{"compound": "AlGa2Nb3N8", "space_group": "Pm", "method": "rev-vdW-DF2", "ΔH_mix relative to Ga3Nb3N8 (Pm) and Al3Nb3N8 (Pm) [meV per atom]": -0.363}